Simulation summary

When [Ni(C3H5NO2S)(H2O)3] in aqueous solution (octahedral, triplet, ligand bound by 1 amine N, 1 carboxyl O and 1 thiol S; ligand, in any protonation state: L-cysteinate) is calculated with ωB97M-V/SMD//B3LYP-D4 with no outer waters, the Ni-N(amine) bond order (Wiberg) is 0.22, the WBI(Ni–O_carboxyl) is 0.18, the Wiberg bond order from Ni to the ligand's thiol S is 0.35, the Ni–O_w Wiberg bond index (min) is 0.12 and the largest Wiberg index between nickel and any aqua ligand is 0.14. We ran ωB97M-V/SMD//B3LYP-D4 with no outer waters on aqueous [Ni(NH2OH)3(H2O)3]²⁺ (octahedral, triplet, ligand bound by 3 amine N, protonated at O on N ×3; ligand, in any protonation state: hydroxylamine) and found that its Ni-N(amine) bond order (Wiberg) is 0.22 and its Wiberg bond order between Ni and coordinated water is 0.15.